Tl2PbF2I4 [I4/mmm] by HSE06 => m_e* 0.37 m₀
C10H14O4Pt [P-1] by TASK (remark: doubtful) => m_e* 3.21 m₀
ordered Ga0.2Al0.8P0.4As0.6 [R3m, rhombohedral] by PBEsol => m_e* 0.33 m₀
Ba4Zr3TiO12 [P4/mmm], at 2 GPa by AM05 => m_e* 0.70 m₀